First-principles data

Task: estimate the PET-MAD-S 1.6 (machine-learned potential) result for Ga₂In₄Sb₃As₃ (space group P4̄m2).
Answer: ΔHf -0.28 eV/atom

Task: estimate the DFT (PBEsol) result for VNbNa₂S₄ (space group P6̄m2).
Answer: ΔHf -1.22 eV/atom

Q: What does DFT (r2SCAN) give for Sr₄GeTeSe₄ (space group I4/m) (on the lattice of Ca4GeTeSe4)?
A: The mean nearest-neighbour (NN) spacing is 2.917 Å and the average Sr-site bond length (6 nearest neighbors) is 3.014 Å.

Q: What does Tersoff (force field) give for α-BeO (-1.2% uniaxial strain along [1-100])?
A: The energy relative to the unstrained structure is 1.473 meV/atom and the uniaxial stress (tension positive) is -5.322 GPa.

Task: estimate the AM05 result for Mn4Si7 (space group P-4c2) (+1.6% uniaxial strain along [001]) (remark: doubtful).
Answer: me* 5.11 m_0

Q: What does mTASK give for InAuGeSe₂S₂ (space group C2) (+1.6% uniaxial strain along [100], other dimensions held)?
A: The me* is 0.23 m_0.

Task: estimate the rMS-RPBEl result for Cu₂Pt₃Co₂ (space group R3m).
Answer: computed energy gap 0.00 eV

Task: estimate the DFT (r2SCAN) result for In₂PdRh (space group P4/mmm) (started as P4/mmm (form 1)).
Answer: average volume per atom 16.9 Å^3/atom

Task: estimate the r²SCAN+D3(BJ) result for AlGaS₃ (space group Cmc2₁) (-1.5% biaxial strain in the (010) plane).
Answer: energy relative to the unstrained structure 5.724 meV/atom and average in-plane stress (tensile positive) -3.098 GPa

Task: estimate the DFT (PBEsol) result for CuCoRu₂W₄ (space group Amm2) (-2% uniaxial strain along [001]).
Answer: average volume per atom 13.8 Å^3/atom

Task: estimate the DFT (r2SCAN) result for AgHf₂ (space group Cmmm).
Answer: Debye temperature from elastic wave velocities 189.8 K

Q: What does SevenNet-0 (machine-learned potential) give for PtNiPdSi₂ (space group Pmc2₁) (+1.2% biaxial strain in the (100) plane) (remark: doubtful: it relaxed to a cell whose proportions differ from the given one's by over 8%)?
A: The average volume per atom is 13.7 Å^3/atom.

Task: estimate the DFT (r2SCAN) result for PdCaGe (space group P2₁/c) (on the lattice of CaPdSi).
Answer: Debye temperature from elastic wave velocities 277.1 K

Task: estimate the DFT (PBEsol) result for MgMnRh2 (space group R-3m).
Answer: C33 311.5 GPa, C44 64.56 GPa, highest spin moment of any atom 3.431 μB, Poisson's ratio (Hill) 0.303, isotropic aggregate VP 5.566 km s⁻¹ and speed of sound (shear waves, polycrystal) 2.958 km s⁻¹

Q: What does DFT (PBEsol) give for Ti5TaCo6 (space group Cmmm) (remark: doubtful: two programs disagree under PBEsol)?
A: The magnetic moment per atom is 0.36 Bohr magnetons per atom.

Q: What does DFT (PBEsol) give for Ni₃Pt₃Ge₄ (space group Cm)?
A: The ΔHf is -0.40 eV/atom.

Task: estimate the PBEsol+DMFT result for BiCo₂MgO₆ (space group R3) (-3% biaxial strain in the (0001) plane, other dimensions held).
Answer: largest local d moment surviving at long times in the paramagnet 0.156 μB, maximum equal-time d-shell moment 1.219 μB and m*/m_band 1.221

Q: What does rev-vdW-DF2 give for ZrVS₂Se₂ (space group P3̄m1) (at 2 GPa)?
A: The average volume per atom is 20.1 Å^3/atom.

Q: What does TASK give for CaIn2O4 (space group I4/mmm)?
A: The me* is 0.28 m_0.

Task: estimate the hybrid DFT (HSE06) result for Nb₅Ge₃ (space group I4/mcm) (at 15 GPa).
Answer: density of states within about 0.4 eV of the Fermi energy 0.323 states/eV per atom

Q: What does MACE-MPA-0 (machine-learned potential) give for Al₃In₄Sb₇ (space group R3m) (+1.5% biaxial strain in the (0001) plane)?
A: The energy relative to the unstrained structure is 4.016 meV/atom and the average in-plane stress (tensile positive) is 1.257 GPa.

Q: What does DFT (PBEsol) give for Ag4TeSe2 (space group P1)?
A: The average volume per atom is 22.2 Å^3/atom.

Task: estimate the OFR2 result for Sn₂SiGe₂ (space group R3m) (remark: doubtful: it includes the strain energy of another functional's geometry).
Answer: ΔHf 0.11 eV/atom

Task: estimate the HISS result for RhIrV₂ (space group Cmmm) (+3.6% shear strain between [100] and [001]).
Answer: computed energy gap 0.00 eV

Q: What does RPA@r²SCAN give for BaAl2TiO6 (space group R32)?
A: The ΔHf is -2.95 eV/atom.

Q: What does DFT (r2SCAN) give for HfTi7N8O4 (space group Imm2) (remark: doubtful)?
A: The direction-averaged hole mass mh (harmonic mean) is 0.640 m_0.

Task: estimate the HISS result for Mn₂V₆Hf (space group C2/m).
Answer: computed energy gap 0.00 eV

Task: estimate the mBEEF result for Sn₃Pd (space group Cmce).
Answer: density of states within about 0.4 eV of the Fermi energy 0.364 states/eV per atom

Q: What does HSE06+D3 give for CTe₂ (space group R3̄c) (at 1 GPa)?
A: The computed energy gap is 1.32 eV.

Q: What does DFT (PBEsol) give for Zn₂Mg₂SSe₃ (space group R3m)?
A: The me* is 0.16 m_0.

Task: estimate the DFT (r2SCAN) result for HgPb₅S₄Se₂ (space group P6̄m2) (remark: doubtful: the gap is so narrow that the bands may be inverted).
Answer: direction-averaged hole mass mh (harmonic mean) 0.267 m_0

Task: estimate the DFT (r2SCAN) result for InSb (space group Pmna).
Answer: ΔHf 0.09 eV/atom
Measurements on InSb (F-43m) find a formation enthalpy of -7.44 kcal/mol (298 K).